We ran r2SCANh on LaPb₂Cl₂F₅ (No. 44) and found that its magnetization M is 0.00 Bohr magnetons per atom. We ran r²SCAN on Rh₃NbB (No. 221) and found that its magnetization M is 0.19 Bohr magnetons per atom. We ran r2SCAN+D4 on NH2S2Cl3 (P1) and found that its magnetization M is 0.00 Bohr magnetons per atom. We ran r²SCAN on PbCs₂F₆ (No. 186) and found that its magnetization M is 0.00 Bohr magnetons per atom. When Pt₅Mg₃O₁₂ (No. 71) is calculated with r²SCAN, the magnetization M is 0.00 Bohr magnetons per atom. When RhCeAs (No. 62) is calculated with PBE, the magnetization M is 0.00 Bohr magnetons per atom. We ran PBE0 on Pb2CdF6 (I4/mmm) and found that its magnetization M is 0.00 Bohr magnetons per atom. When Mo₂Tl₃K₂I₁₁ (No. 12) is calculated with r2SCAN+rVV10, the magnetization M is 0.00 Bohr magnetons per atom. When GeTcO4 (Cmcm) is calculated with r²SCAN, the magnetization M is 0.00 Bohr magnetons per atom. We ran r2SCAN+rVV10 on Pa₃ThSb₅ (No. 193) and found that its magnetization M is 0.52 Bohr magnetons per atom. When CrAlLi₂S₄ (No. 164) is calculated with PBE, the magnetization M is 0.00 Bohr magnetons per atom. When dolomite-type SrSnB₂O₆ is calculated with PBE, the magnetization M is 0.00 Bohr magnetons per atom. We ran r²SCAN on Ni₆Mn₈Si₃ (No. 221) and found that its magnetization M is 0.00 Bohr magnetons per atom. We ran r2SCAN+rVV10 on GaF₃·2H₂O (No. 12) and found that its magnetization M is 0.00 Bohr magnetons per atom. We ran r²SCAN on GaLiH₄ (No. 31) and found that its magnetization M is 0.00 Bohr magnetons per atom. We ran PBE on Ni₉Ti₂Hf (No. 160) and found that its magnetization M is 0.00 Bohr magnetons per atom. When MnFeO2(OH)2 (Fdd2) is calculated with r2SCAN+U, the magnetization M is 0.00 Bohr magnetons per atom. We ran HSEsol on CdLi₂GeSe₄ (No. 31) and found that its magnetization M is 0.00 Bohr magnetons per atom. When Hg₂GeSe₄ (No. 82) is calculated with HSEsol, the magnetization M is 0.00 Bohr magnetons per atom. We ran r2SCAN+rVV10 on BiAcLaI₅ (No. 12) and found that its magnetization M is 0.00 Bohr magnetons per atom. When In₂Mg₂Se₅ (No. 5) is calculated with r2SCAN+rVV10, the magnetization M is 0.00 Bohr magnetons per atom. When Be₃P₂ (No. 164) is calculated with r²SCAN, the magnetization M is 0.00 Bohr magnetons per atom. When RuOF₂ (No. 15) is calculated with r²SCAN, the magnetization M is 0.00 Bohr magnetons per atom. We ran r2SCAN+rVV10 on Re2TeSe3 (P-1) and found that its magnetization M is 0.00 Bohr magnetons per atom. When Rb2CuRhCl6 (C2/c) is calculated with HSEsol, the magnetization M is 0.00 Bohr magnetons per atom. We ran HSEsol on PdCs₂BrCl₄ (No. 123) and found that its magnetization M is 0.06 Bohr magnetons per atom. We ran r2SCAN+rVV10 on KHSO₄ (No. 11) and found that its magnetization M is 0.00 Bohr magnetons per atom. We ran r²SCAN on WAcLuO₆ (No. 188) and found that its magnetization M is 0.00 Bohr magnetons per atom. We ran r²SCAN on CoRa₄O₅ (No. 129) and found that its magnetization M is 0.00 Bohr magnetons per atom. We ran PBE on TaLuO₄ (No. 88) and found that its magnetization M is 0.00 Bohr magnetons per atom. We ran r²SCAN on NbCs₃F₈ (No. 121) and found that its magnetization M is 0.00 Bohr magnetons per atom. When SnPdPr (No. 62) is calculated with PBE (remark: 4f moments left out), the magnetization M is 0.00 Bohr magnetons per atom.